Computed values

MoZrHfTe6 in P3m1
functional: r2SCAN
density of electronic states g(E) within roughly 0.2 eV on either side of the Fermi level: 0.380 states/eV per atom

L12 Rh3Nb
functional: LDA+SOC
density of electronic states g(E) within roughly 0.2 eV on either side of the Fermi level: 0.577 states/eV per atom

AgHfSc2 in P4/mmm
functional: r2SCAN
density of electronic states g(E) within roughly 0.2 eV on either side of the Fermi level: 1.064 states/eV per atom
Fermi velocity averaged over the Fermi surface: 2.740 10⁵ m/s

Cr2HfN in P4/nmm, on the lattice of HfV2N
functional: r2SCAN
density of electronic states g(E) within roughly 0.2 eV on either side of the Fermi level: 0.600 states/eV per atom

TiMoGe2Si2 in Amm2
functional: rev-vdW-DF2
density of electronic states g(E) within roughly 0.2 eV on either side of the Fermi level: 0.443 states/eV per atom

AlCu2Zr in P63/mmc
functional: MS0
density of electronic states g(E) within roughly 0.2 eV on either side of the Fermi level: 0.350 states/eV per atom

Ir2CaBaGe6 in Amm2
functional: LDA
density of electronic states g(E) within roughly 0.2 eV on either side of the Fermi level: 0.364 states/eV per atom

Ir2Zr in Cmmm, on the lattice of TiIr2
functional: r2SCAN+rVV10
density of electronic states g(E) within roughly 0.2 eV on either side of the Fermi level: 0.487 states/eV per atom

Ir in I4/mmm
functional: r2SCAN
density of electronic states g(E) within roughly 0.2 eV on either side of the Fermi level: 1.097 states/eV per atom
Fermi velocity averaged over the Fermi surface: 7.098 10⁵ m/s

Y2Ir2In in Immm
functional: PBEsol
density of electronic states g(E) within roughly 0.2 eV on either side of the Fermi level: 0.665 states/eV per atom

MnFe2Si in Fm-3m, +1.2% shear strain between [110] and [001]
functional: PBEsol
density of electronic states g(E) within roughly 0.2 eV on either side of the Fermi level: 0.996 states/eV per atom
Fermi velocity averaged over the Fermi surface: 1.347 10⁵ m/s
electron spin polarization in an energy window around EF: 98.12 %
max. atomic spin moment ms: 2.409 μB
strain energy per atom: 0.876 meV per atom
shearing stress: 2.224 GPa

NaDyS2 in R-3m, +2% biaxial strain in the (11-20) plane, other dimensions held
functional: PBEsol
density of electronic states g(E) within roughly 0.2 eV on either side of the Fermi level: 1.477 states/eV per atom
Fermi velocity averaged over the Fermi surface: 0.452 10⁵ m/s
electron spin polarization in an energy window around EF: -100 %
max. atomic spin moment ms: 4.819 μB
strain energy per atom: 5.845 meV per atom
average of the two in-plane principal stresses (tension taken as positive): 2.012 GPa

Al2CoY in Cmcm
functional: LDA
density of electronic states g(E) within roughly 0.2 eV on either side of the Fermi level: 0.712 states/eV per atom

SbTe5 in P2/m, +3% biaxial strain in the (001) plane
functional: PBEsol
density of electronic states g(E) within roughly 0.2 eV on either side of the Fermi level: 0.511 states/eV per atom
strain energy per atom: 6.310 meV per atom
average of the two in-plane principal stresses (tension taken as positive): 1.076 GPa

AgLaSb2 in P4/nmm
functional: PBEsol
density of electronic states g(E) within roughly 0.2 eV on either side of the Fermi level: 0.270 states/eV per atom

Al2AgPt2Zr3Mg in Amm2
functional: HSE06
density of electronic states g(E) within roughly 0.2 eV on either side of the Fermi level: 0.256 states/eV per atom

Al2Mg6Ba in P4/mmm
functional: SCAN
density of electronic states g(E) within roughly 0.2 eV on either side of the Fermi level: 0.387 states/eV per atom

CrHfN in P4/nmm
functional: HSE06
density of electronic states g(E) within roughly 0.2 eV on either side of the Fermi level: 0.330 states/eV per atom

ZnCo2Nb in Fm-3m
functional: optB88-vdW
density of electronic states g(E) within roughly 0.2 eV on either side of the Fermi level: 0.708 states/eV per atom
Fermi velocity averaged over the Fermi surface: 2.269 10⁵ m/s
electron spin polarization in an energy window around EF: 49.72 %
max. atomic spin moment ms: 0.506 μB

ZnCdPdSc in F-43m, on the lattice of ScPdAuZn
functional: HSE03+SOC
density of electronic states g(E) within roughly 0.2 eV on either side of the Fermi level: 0.478 states/eV per atom
Fermi velocity averaged over the Fermi surface: 6.297 10⁵ m/s

Au4Ti in I4/m, +2.4% biaxial strain in the (110) plane
functional: r2SCAN
remark: doubtful: the average over energy may be far from the value at the Fermi level itself, and can even change the other way
density of electronic states g(E) within roughly 0.2 eV on either side of the Fermi level: 0.643 states/eV per atom

Al2Cu2Ag2ZrHf in P-4m2, on the lattice of HfZrPd2Cu2Al2
functional: HSE12s
density of electronic states g(E) within roughly 0.2 eV on either side of the Fermi level: 0.301 states/eV per atom

Cu3Mg2S4Te in R3m, -1.5% uniaxial strain along [0001]
functional: LDA
density of electronic states g(E) within roughly 0.2 eV on either side of the Fermi level: 0.624 states/eV per atom
strain energy per atom: 1.429 meV per atom
uniaxial normal stress (compression negative): -1.352 GPa

Mg3Sc4Ta in P4/mmm
functional: r2SCAN
density of electronic states g(E) within roughly 0.2 eV on either side of the Fermi level: 0.965 states/eV per atom